At the LAK on r2SCAN geometries level, an O atom (bonded to 3 In; 3.15 Å from the defect) at interstitial H (charge -1; as H on metal; nearest metals Zn at 1.7 Å, Zn at 1.7 Å, Ga at 2.2 Å, In at 2.8 Å and In at 3.0 Å) in amorphous InGaZnO4 (remark: such values missed their lab check; a learned potential made the glass; usually not the lowest form at this charge) shows a ¹⁷O quadrupolar coupling constant C_Q of 2.62 MHz.